Computed values

Mo-N bond-breaking reaction in wet etching of an oxidized molybdenum nitride surface (modeled as the cluster MoO2(OH)-NHMoO2OH) by aqueous HF2⁻, alternative path (not the lowest found) with the incoming ligand adding to the metal first, 3 extra explicit waters, 1 M etchant; ωB97M-V/SMD//B3LYP-D4 (remark: this method missed its lab check; the metal has fewer neighbors than in many solids, so may react far more easily than its film; the metal may hold too few waters; ωB97M-V's barriers on metals are below measured ones; forms with a further bridge, which can be much lower, were left out); largest free energy barrier at 25 °C measured from the reactants or any preceding minimum: 36.5 kJ mol⁻¹